DFT results

Q: What does r2SCAN+U give for triclinic Fe3 O5 (P$\bar{1}$)?
A: The crystallographic density D$_x$ is 4.99 g cm⁻³, the energy above the lowest-energy combination of other phases is 88 meV/atom and the density of states at the Fermi level is 0.01 per eV per atom.